Formula; Symmetry; Case; Method; Remark; Result
a free-standing (110) film of 10 cation layers cut from zinc blende (F-43m) ZnO; -; indexed on a 4.5 × 4.5 × 4.5 Å cell, 2×2 cell, with 3 HF taken up on each face per 58 Å² cell; one-shot HSE06 on r2SCAN+rVV10 orbitals and geometries; not checked against measurements; "surface energy per unit area (mean of both faces, relative to the crystal and free HF at 0 K) -0.29 J m-2; formation energy from bulk wurtzite (P63mc) and free HF molecules at 0 K -30.2 meV per cation; ΔE_parent−wz with bulk wurtzite (P63mc) as reference 22.6 meV per cation; ΔE per adsorbed HF with respect to the clean film (negative when adsorption is favored) -1.600 eV"
clean Si(100)-p(2×2) with buckled dimers; -; N atom (bonded to H, C and Si) of intact adsorbed SiH2(NHtBu)2, surface coverage 0.42 nm⁻²; PBEsol ΔSCF on r2SCAN+rVV10 geometries; "not checked against measurements; at best metastable, as a reacted form is lower"; core-level N 1s binding-energy shift (relative to N bonded to H, C and Si in gaseous SiH2(NHtBu)2) -0.26 eV
Ti; P6₃/mmc; (0 1 1̄ 11) face, non-reconstructed, misoriented from the (0001) plane; RPBE on rescaled PBEsol geometries; not checked against measurements; WF 3.92 eV
pristine Ir(111); -; ordered monolayer of the amine C18H39N (R-NH2 → RNH2*, R = octadecyl), Γ = 5.24 molecules nm⁻², 1/cell; r2SCAN+rVV10 on rev-vdW-DF2 geometries; "not checked against measurements; a thicker slab probably binds a little more strongly"; energy of reaction per attached molecule starting from the unfunctionalised substrate and the gas (negative if downhill) -2.45 eV
dissociation of adsorbed CH₃CH(CH₃)OH into adsorbed CH₃CH(CH₂)OH and H on CH₃-precovered Ru(0001) (5.9 CH₃ per nm²); -; 1.02 nm² of surface per periodic cell; RPBE//rev-vdW-DF2; the reactant is unbound in this method, so this means little; intrinsic activation energy of the surface step, from the adsorbed reactant 1.16 eV
Al(CH₃)I(ads) → Al(CH₃)(ads) + I(ads) on Al/Cu-terminated θ-CuAl₂(101); -; -; harmonic transition-state theory on rev-vdW-DF2; this method missed its lab check on barriers; "log10 of the forward rate constant in s⁻¹ at 200 °C 10.4; log10 of the forward rate constant in s⁻¹ at 300 °C 10.8; log10 of the forward rate constant in s⁻¹ at 400 °C 11.1; base-10 logarithm of the per-site reverse rate constant in s⁻¹ at 300 °C and unit coverages 9.3"
aqueous complexation reaction [Al(H₂O)₆]³⁺ + C₂H₄NO₂⁻ = [Al(C₂H₄NO₂)(H₂O)₄]²⁺ + 2 H₂O; -; ligand, in any protonation state: glycinate; DLPNO-CCSD(T)/CBS//B3LYP-D4 plus ωB97M-V/SMD solvation with no outer waters; "the same calculation in ωB97M-V/SMD missed its lab check; the method's mean absolute error on like measurements is 9.5 log units"; log10 of the association constant at 25 °C 20.5
interstitial O in non-crystalline Ga-Zn oxide of metal ratio Ga:Zn = 1:5; -; where at net charge 0 the defect is a peroxide dumbbell, its two O ends bound to Zn at 1.93/2.08 Å and 1.94/1.98 Å respectively; DD-PBE0; "a learned potential made the glass; not checked against measurements, and a related check on crystals missed; a single hole may be bound too weakly; one site in one model; includes a lasting rearrangement of the glass; a lower form of another sort isn't counted"; (−1/−2) defect level above the top of the valence band 1.07 eV
one Li atom on free-standing pristine graphene, at 2% biaxial tension; -; -; RPBE on r2SCAN+rVV10 geometries; not checked against measurements; trans-sheet penetration energy barrier measured from the as-landed position 6.76 eV
reaction Ru(dmbd)(CO)2* → Ru(CO)2* + dmbd* on Al/Ru-terminated RuAl(110); -; dmbd: 2,3-dimethylbutadiene; harmonic transition-state theory on optB88-vdW//rev-vdW-DF2; "the same calculation in rev-vdW-DF2 missed its lab check on barriers; the saddle is mainly another motion than the bond's breaking"; "log10 of the forward rate constant in s⁻¹ at 200 °C 1.1; log10 of the forward rate constant in s⁻¹ at 300 °C 3.0; log10 of the forward rate constant in s⁻¹ at 400 °C 4.3; base-10 logarithm of the per-site reverse rate constant in s⁻¹ at 300 °C and unit coverages 2.0"
bare β-Ga2O3(010); -; reaction Ga* + 3 CH3SH(g) → Ga vacancy holding 3 H + Ga(SCH3)3(g) at a top Ga atom (originally bonded to 3 O), 1.37 nm² cell; rev-vdW-DF2//r2SCAN+rVV10; "r2SCAN+rVV10 missed its lab check on which materials etch; the surface is metastable, as it has a lower form"; ΔE_rxn per atom removed (overall reaction) -3.12 eV
reaction Al(CH3CH(CH2)CH3)(EtCp)* → Al(EtCp)* + CH3CH(CH2)CH3* on Al-terminated NiAl(100); -; -; harmonic transition-state theory on r2SCAN+rVV10//rev-vdW-DF2; "the same calculation in rev-vdW-DF2 missed its lab check on barriers; an adsorbate's ring lies on the surface, and has nearly left its metal"; "log10 of the forward rate constant in s⁻¹ at 200 °C 7.3; log10 of the forward rate constant in s⁻¹ at 300 °C 8.2; log10 of the forward rate constant in s⁻¹ at 400 °C 8.8; base-10 logarithm of the per-site reverse rate constant in s⁻¹ at 300 °C and unit coverages 4.9"
a-Si₂N₂O with coverages of 1.7 nm⁻² for NH₂, 3.4 nm⁻² for OH and 3.4 nm⁻² for NH; -; "etch step (*NH)(*O)Si(OH)2 + H2O(g) + H2O(g) → (*NH)Si(OH)3 + *OH + H2O(g) (H2O breaking the Si-O back bond, with a second H2O as the proton's relay; once the site has reacted with 1 H2O), at the silicon atom originally bound to oxygen at 1.62, 1.63 and 1.66 Å and to nitrogen at 1.71 Å, with the 1.66 Å bond being cleaved, 1.18 nm² slab model"; rev-vdW-DF2//r2SCAN+rVV10; "not checked against measurements; a better way to the gas may need less; its edge-sharing tetrahedra may be unusually reactive; one patch of a glass that a learned potential made; one site of one small amorphous model; the surface is metastable, as it has a lower form"; desorption energy of the gas-phase product 0.61 eV
(101)-oriented α-cristobalite SiO₂ with 4.9 single surface silanol groups per square nanometer; -; "etch step (*O)SiF3 + HBr(g) → *OH + SiBrF3(g) (HBr breaking the last Si-O back bond; once the site has reacted with 2 HF), computational cell spanning 1.63 nm² in the surface plane"; HSE06-D3(BJ)//r2SCAN+rVV10 with a CCSD(T) cluster correction; "not checked against measurements; a proton is already shared or passed in the adsorbed state"; adsorption energy ΔE_ads of the unreacted species (more negative = more strongly bound) -0.19 eV
amorphous InGaZnO_x (In/Ga/Zn molar ratio 3/2/1); -; "O atom (bonded to 4 In; 3.53 Å from the defect) at an O vacancy (charge 0; the missing O was bonded to 2 In and 1 Ga; nearest metals In at 1.7 Å, In at 1.9 Å, Ga at 2.6 Å, Ga at 3.1 Å and Ga at 3.4 Å)"; DFT (r2SCAN); "such values missed their lab check; a learned potential made the glass"; "oxygen-17 quadrupolar coupling C_Q 1.80 MHz; quadrupolar asymmetry parameter ηQ 0.62"
amorphous In-Ga-Zn oxide (In:Ga:Zn = 1:4:1); -; O atom (bonded to 3 Ga at 1.84 to 1.95 Å), defect-free, quenched sample 5; r2SCAN with semicore states; "such values missed their lab check; a learned potential made the glass"; oxygen-17 quadrupolar coupling C_Q 5.86 MHz